Calculations on PdPtH6 [R-3] with SevenNet-l3i5 (machine-learned potential) yield a mean atomic volume of 9 A^3/atom. Calculations on SnGe2Si2 [R3m] with HSE06 yield a computed band-gap energy of 0.5 eV. With PET-OMat-S (machine-learned potential), we obtain for C54 TiSi2 [Fddd] (uniaxial [001] strain of -1.2%) a strain energy of 2.151 meV atom⁻¹ and a tension-positive uniaxial stress of -4.252 GPa. Calculations on TaNbCS2 [C2/m] (constrained to the TaNbCSe2 lattice) with r2SCAN yield a computed band-gap energy of 0.0 eV. With HSE06, we obtain for HfNiPtPd [Pmmm] a computed band-gap energy of 0.0 eV. With PET-OMAD-S (machine-learned potential), we obtain for HfZrGe2O8 [I-4] a polycrystalline transverse sound velocity of 3.552 km s⁻¹ and a θD^el of 544.1 K. With WC, we obtain for Hf3NbC4 [P4/mmm] (on the lattice of Hf3ZrC4) a mean density of states in a window of roughly ±0.2 eV centred on EF of 0.220 states/eV per atom. Calculations on Fe2Co3Si [P-3m1] with HSE06 yield a magnetic moment of 1.8 μB/atom.